Formula  Case  Method  Remark  Result
the reaction CHCHC* → C2H2* + C* on Al-terminated NiAl(100)  -  optB88-vdW//rev-vdW-DF2  not checked against measurements  Δ_rE for separately adsorbed species -0.90 eV
a-Si₃N₄ surface at coverages of 4.3 nm⁻² for NH₂ and 4.3 nm⁻² for NH  etch step (*N)Si(OH)3 + H2O(g) → *NH + Si(OH)4(g) (H2O breaking the last Si-N back bond, with a neighbouring group of the surface as the proton's relay; once the site has reacted with 2 H2O), at the Si that starts bonded to O at 1.62, O at 1.64, O at 1.64 and N at 1.75 Å, whose 1.75 Å bond breaks, 1.16 nm² cell  rev-vdW-DF2//r2SCAN+rVV10  not checked against measurements; its edge-sharing tetrahedra may be unusually reactive; one patch of a glass that a learned potential made; one site of one small amorphous model; the surface is metastable, as it has a lower form  E(separated products) − E(separated reactants) 0.07 eV; final-state energy relative to the separated reactants (products still adsorbed) -0.83 eV; energy required to desorb the volatile reaction product 0.90 eV
reaction SiN(CH3)2* + H* → HN(CH3)2* + Si* on Ni/Si-terminated NiSi(010) (axes b < a < c)  -  RPBE//rev-vdW-DF2  not checked against measurements  Δ_rE for separately adsorbed species 0.10 eV
CH₂CCH(a) → CH₂C(a) + CH(a) at the Al-terminated Ni₂Al₃(101̄1) surface  -  rev-vdW-DF2  not checked against measurements  Δ_rE for separately adsorbed species -0.76 eV
the reaction NH3* → NH2* + H* on Ru(0001) precovered with 5.9 C2H5 per nm²  1.02 nm² cell  r2SCAN+rVV10//rev-vdW-DF2  not checked against measurements  Δ_rE for separately adsorbed species -0.15 eV
Zr–I bond cleavage in ZrI* on Al-terminated D0₂₃-ZrAl₃(110)  -  r2SCAN+rVV10//rev-vdW-DF2  this method puts whole depositions too far uphill  Δ_rE for separately adsorbed species 0.64 eV
the reaction SiH4* + Cl* → SiH3* + HCl* on Mo(321) precovered with 7.2 Cl per nm²  1.11 nm² cell  rev-vdW-DF2  not checked against measurements; an adsorbed state may be short-lived; it may split as it lands  Δ_rE for separately adsorbed species 0.55 eV
the reaction Co(iPr-amd)* + H* → Co* + HiPr-amd* on Co/Si-terminated CoSi2(110)  HiPr-amd: N,N'-diisopropylacetamidine, iPr-amd: N,N'-diisopropylacetamidinate  RPBE//rev-vdW-DF2  this method puts whole depositions too far uphill  Δ_rE for separately adsorbed species -0.08 eV